Computed values

compound & symmetry & system & theory & remark & result \\
\hline
rhombohedral MgRh4Zn3 intermetallic & R-3m & neutral rhodium-on-magnesium antisite defect (Rh_Mg), 32-atom cell & DFT-PBEsol & - & density of states within about 0.4 eV of the Fermi energy 0.847 states/eV per atom \\
rhombohedral iridium palladium arsenide IrPd3As8 & R-3 & - & r²SCAN+SOC & - & density of states within about 0.4 eV of the Fermi energy 0.327 states/eV per atom \\
monoclinic Ta2Pd4AgHg2 intermetallic & C2/m & - & mBEEF & - & density of states within about 0.4 eV of the Fermi energy 0.563 states/eV per atom \\
pyrite-type PdSe2 & - & rhenium-on-palladium substitution (Re_Pd), 1 in 8 & HSEsol & - & density of states within about 0.4 eV of the Fermi energy 0.410 states/eV per atom \\
cubic Cu3Ga intermetallic & Pm-3m & - & HISS & - & density of states within about 0.4 eV of the Fermi energy 0.223 states/eV per atom \\
tetragonal Pd15AuIn4 intermetallic & P4/mmm & neutral indium-on-palladium antisite defect (In_Pd) (site 1 of 6), 40-atom cell & DFT-PBEsol & doubtful & density of states within about 0.4 eV of the Fermi energy 0.724 states/eV per atom \\
B2 TiCo & Pm-3m & - & DFT-r2SCAN & - & density of states within about 0.4 eV of the Fermi energy 0.642 states/eV per atom; spin polarization P close to the Fermi level 63.50 %; maximum atom-resolved spin moment 1.389 μB \\
trigonal Ti2Ru2NiAl intermetallic & P3m1 & neutral aluminum-on-titanium antisite defect (Al_Ti) (next to 3 Al, 3 Ni, 5 Ru and 3 Ti), 36-atom cell & DFT-HSE06 & - & density of states within about 0.4 eV of the Fermi energy 0.543 states/eV per atom \\
trigonal magnesium scandium copper germanide Mg3Sc3CuGe2 & P31m & lead-on-germanium substitution (Pb_Ge), 1 in 6 & r²SCAN-L & - & density of states within about 0.4 eV of the Fermi energy 0.482 states/eV per atom \\
orthorhombic YCu4Ga intermetallic & Cmmm & - & DFT-HSE06 & - & density of states within about 0.4 eV of the Fermi energy 0.366 states/eV per atom \\
Fe6IrGa & R-3m & Cd substituting for Ga, 1 in 4 & DFT-PBEsol & - & density of states within about 0.4 eV of the Fermi energy 0.838 states/eV per atom; spin polarization P close to the Fermi level -18.03 %; net spin magnetisation per cell 60.23 μB; maximum atom-resolved spin moment 2.564 μB \\
Ti2As & P31m & neutral Ti vacancy (12-fold site), 54-atom cell & DFT-r2SCAN & - & density of states within about 0.4 eV of the Fermi energy 0.740 states/eV per atom \\
orthorhombic cobalt silicide Co2Si & Pnma & - & DFT-PBEsol & - & density of states within about 0.4 eV of the Fermi energy 0.991 states/eV per atom; spin polarization P close to the Fermi level -4.07 %; maximum atom-resolved spin moment 0.303 μB \\
C15 Cr2Nb & Fd-3m & ruthenium-on-chromium substitution (Ru_Cr), 1 in 16 & OFR2 & - & density of states within about 0.4 eV of the Fermi energy 1.169 states/eV per atom \\
orthorhombic Pt3Ni2CuAl6 intermetallic & Cmmm & neutral aluminum-on-nickel antisite defect (Al_Ni), 24-atom cell & DFT-r2SCAN & - & density of states within about 0.4 eV of the Fermi energy 0.272 states/eV per atom \\
trigonal scandium nickel gallium silicide Sc3NiGa3Si2 & P31m & neutral silicon monovacancy (V_Si), 27-atom cell & DFT-HSE06 & - & density of states within about 0.4 eV of the Fermi energy 0.324 states/eV per atom \\
Ge15C & P1 & neutral Ge vacancy (site 2 of 15), 32-atom cell & DFT-HSE06 & - & density of states within about 0.4 eV of the Fermi energy 0.145 states/eV per atom \\
Ti3Ir2CoInGaAl & Pm & - & MS-PBEl & - & density of states within about 0.4 eV of the Fermi energy 0.480 states/eV per atom; spin polarization P close to the Fermi level 9.49 %; maximum atom-resolved spin moment 0.560 μB \\
tetragonal Sc2VNi9 intermetallic & P4/mmm & chromium-on-vanadium substitution (Cr_V), 1 in 4 & DFT-r2SCAN & - & density of states within about 0.4 eV of the Fermi energy 0.702 states/eV per atom \\
monoclinic NbS2Te2W & Cm & - & r²SCAN+D3(BJ)-ATM & - & density of states within about 0.4 eV of the Fermi energy 0.507 states/eV per atom \\
hexagonal La5OSi3 & P63/mcm & nitrogen-on-oxygen substitution (N_O), 1 in 4 & DFT-r2SCAN & - & density of states within about 0.4 eV of the Fermi energy 0.489 states/eV per atom \\
triclinic iridium platinum palladium germanide IrPtPd4Ge8 & P-1 & - & DFT-PBEsol & - & density of states within about 0.4 eV of the Fermi energy 0.319 states/eV per atom; energy relative to the composition-weighted average of PtPd2Ge4 and IrPd2Ge4 in their C2/m forms 0.573 meV atom⁻¹ \\
hexagonal YbPdPb intermetallic & P-62m & gold-on-palladium substitution (Au_Pd) (next to 3 Pb and 6 Yb), 16.7% Au & DFT-HSE06 & doubtful & density of states within about 0.4 eV of the Fermi energy 0.416 states/eV per atom \\
orthorhombic iron cobalt boride Fe7CoB4 & Amm2 & - & DFT-r2SCAN & - & density of states within about 0.4 eV of the Fermi energy 0.482 states/eV per atom; spin polarization P close to the Fermi level -47.22 %; maximum atom-resolved spin moment 2.662 μB \\
monoclinic tantalum oxide TaO2 & P21/c & - & DFT-PBEsol & - & density of states within about 0.4 eV of the Fermi energy 0.147 states/eV per atom \\
tetragonal barium zinc gallium silicide Ba2ZnGa4Si3 & P-4m2 & neutral silicon monovacancy (V_Si) (4-fold site), 30-atom cell & DFT-r2SCAN & - & density of states within about 0.4 eV of the Fermi energy 0.263 states/eV per atom \\
Zr2Br5Cl & Amm2 & neutral Zr vacancy, 32-atom cell & rVV10 & - & density of states within about 0.4 eV of the Fermi energy 0.275 states/eV per atom \\
orthorhombic Ta7W5 intermetallic & Cmmm & - & AM05 & - & density of states within about 0.4 eV of the Fermi energy 0.822 states/eV per atom \\
orthorhombic CMn2SiZr & Cmcm & iron-on-manganese substitution (Fe_Mn), 1 in 12 & DFT-r2SCAN & - & density of states within about 0.4 eV of the Fermi energy 0.517 states/eV per atom; spin polarization P close to the Fermi level -5.34 %; net spin magnetisation per cell 15.91 μB; maximum atom-resolved spin moment 1.647 μB \\
monoclinic PtSSe2Y4 & P2/m & hafnium-on-yttrium substitution (Hf_Y) (next to 2 Pt, 1 S and 3 Se), 1 in 16 & DFT-HSE06 & - & density of states within about 0.4 eV of the Fermi energy 0.423 states/eV per atom \\
orthorhombic scandium iridium indium oxide Sc2IrInO8 & Cmmm & neutral oxygen monovacancy (V_O) (next to 1 Ir), 24-atom cell & DFT-r2SCAN & - & density of states within about 0.4 eV of the Fermi energy 0.456 states/eV per atom \\
tetragonal Rh4PtAl5 intermetallic & P4/mmm & neutral rhodium monovacancy (V_Rh) (site 1 of 2), 40-atom cell & rev-vdW-DF2 & - & density of states within about 0.4 eV of the Fermi energy 0.328 states/eV per atom \\